Simulation summary

HSE06 with spin–orbit coupling predicts that holes in NbIrSn (F-43m) has a maximum S²σ/τ at 300 K for abs(S) ≥ 100 μV/K of 32 ×10¹⁰ W/(m K² s).